| compound | space group | case | method | result |
|---|---|---|---|---|
| monoclinic SrBi<sub>2</sub>O<sub>4</sub> | C2/m | -0.75% equibiaxial strain in (100) | HSE06+D3(BJ) | calculated E<sub>g</sub> 3.72 eV |
| tetragonal HfCuAl | P4/nmm | - | SevenNet-l3i5 (machine-learned potential) | E<sub>form</sub> -0.33 eV atom⁻¹ |
| monoclinic PbCO<sub>2</sub>Cl | C2/m | +1% equibiaxial strain in (010) | r²SCAN | lowest zone-center optical phonon frequency (negative if imaginary) 34.08 cm-1; average high-frequency dielectric constant 4.160; orientationally averaged refractive index in the long-wavelength limit 2.040 |
| Ga4N2PSb | Cm | - | r²SCAN | lowest zone-center optical phonon frequency (negative if imaginary) 73.60 cm-1 |